DFT results

mBJ run on monoclinic ordered CuAlSe0.5S0.5Te [C2, #5], -1.5% strain applied along the [010] axis finished: calculated bandgap energy = 1.5 eV